Simulation summary

At the r2SCAN+U level, the rhombohedral CoZrF6(10-14) surface (#148) (half a layer of F termination above half a layer of F and CoZrF2) shows an atom-projected moment m of the Co atoms closest to the surface of 2.56 Bohr magnetons.
According to DFT (r2SCAN), the HoCoGa(100) surface (#62) (Ho termination above Co) (remark: 4f moments left out) has an atom-projected moment m of the Co atoms closest to the surface of 1.37 Bohr magnetons.
At the DFT (r2SCAN) level, the LaMnSi2(150) surface (#63) (Mn termination above Si) shows an atom-projected moment m of the Mn atoms closest to the surface of 3.87 Bohr magnetons.
At the DFT (r2SCAN) level, the Ca4Ru2O9(001) surface (#14) (O termination above O and O) shows an atom-projected moment m of the Ru atoms closest to the surface of 0.88 Bohr magnetons.
At the r2SCAN+U level, the NiSiO3(110) surface (#15) (O termination above Ni and O) shows an atom-projected moment m of the Ni atoms closest to the surface of 1.65 Bohr magnetons.
According to DFT (r2SCAN), the MnPd2(013) surface (#62) (MnPd2 termination above MnPd2) has an atom-projected moment m of the Mn atoms closest to the surface of 4.27 Bohr magnetons.
At the DFT (r2SCAN) level, the ZrFeP(101) surface (#62) (ZrP termination above Zr) shows an atom-projected moment m of the Fe atoms closest to the surface of 2.45 Bohr magnetons.
At the DFT (r2SCAN) level, the (101) surface of HoTi2Ga4 (I4/mmm) (ending in 2 Ga over Ti) (remark: 4f moments left out) shows an atom-projected moment m of the Ti atoms closest to the surface of 0.98 Bohr magnetons.
At the DFT (r2SCAN) level, the cubic Laves phase HfCr2(100) surface (half a layer of Cr termination above Hf) shows an atom-projected moment m of the Cr atoms closest to the surface of 3.24 Bohr magnetons.
At the DFT (r2SCAN) level, the Gd2ZrO5(100) surface (#63) (Gd2ZrO5 termination above Gd2ZrO5) shows an atom-projected moment m of the Gd atoms closest to the surface of 6.81 Bohr magnetons.
According to r2SCAN+U, the CaVO3(010) surface (#2) (O termination above VO) has an atom-projected moment m of the V atoms closest to the surface of 0.65 Bohr magnetons.
According to DFT (r2SCAN), the Cu2O3(0001) surface (#167) (Cu termination above 3 O) has an atom-projected moment m of the Cu atoms closest to the surface of 0.60 Bohr magnetons.
At the DFT (r2SCAN) level, the Ni2Pt(100) surface (#12) (half a layer of Ni termination above NiPt) shows an atom-projected moment m of the Ni atoms closest to the surface of 1.01 Bohr magnetons and an atom-projected moment m of the Pt atoms closest to the surface of 0.36 Bohr magnetons.
At the DFT (r2SCAN) level, the (10-10) surface of TiTe (P63/mmc) (ending in Te over 2 Ti) shows an atom-projected moment m of the Ti atoms closest to the surface of 1.28 Bohr magnetons.
According to DFT (r2SCAN), the (010) surface of CrSn2 (Fddd) (ending in Sn over Cr2Sn2) has an atom-projected moment m of the Cr atoms closest to the surface of 3.62 Bohr magnetons.
According to DFT (r2SCAN), the Mn2FeB2(100) surface (#127) (half a layer of Fe termination above B) has an atom-projected moment m of the Fe atoms closest to the surface of 2.75 Bohr magnetons.